{"compound": "tetragonal Cu₅Au₄Al", "space_group": "P4/m", "method": "r²SCAN", "magnetic moment per atom [μB/atom]": 0.00}
{"compound": "monoclinic Ga₄Al₂O₉", "space_group": "C2/m", "method": "r2SCAN+rVV10", "magnetic moment per atom [μB/atom]": 0.00}
{"compound": "cubic Mg₂₆HgSe₂₇", "space_group": "Fm-3m", "method": "HSE", "magnetic moment per atom [μB/atom]": 0.00}
{"compound": "hexagonal Zr₅Al₃C", "space_group": "P6₃/mcm", "method": "GGA-PBEsol", "magnetic moment per atom [μB/atom]": 0.00}
{"compound": "orthorhombic Rh₅Pb₃", "space_group": "Pbam", "method": "r²SCAN", "magnetic moment per atom [μB/atom]": 0.00}
{"compound": "Y4CdS2", "space_group": "Cmcm", "method": "r²SCAN", "magnetic moment per atom [μB/atom]": 0.00}
{"compound": "orthorhombic Y₆BiS₄", "space_group": "Cmcm", "method": "r2SCAN+rVV10", "magnetic moment per atom [μB/atom]": 0.00}
{"compound": "CdIn2GeN4", "space_group": "Pmn21", "method": "r2SCAN+rVV10", "magnetic moment per atom [μB/atom]": 0.00}
{"compound": "tetragonal Tl₃Mg₂F₇", "space_group": "I4/mmm", "method": "r²SCAN", "magnetic moment per atom [μB/atom]": 0.00}
{"compound": "Mg3BeSe4", "space_group": "I-42m", "method": "r2SCAN+rVV10", "magnetic moment per atom [μB/atom]": 0.00}
{"compound": "HfZr2", "space_group": "P6/mmm", "method": "r²SCAN", "magnetic moment per atom [μB/atom]": 0.00}
{"compound": "tetragonal Ba₃SnO₅", "space_group": "I4/mcm", "method": "r²SCAN", "magnetic moment per atom [μB/atom]": 0.00}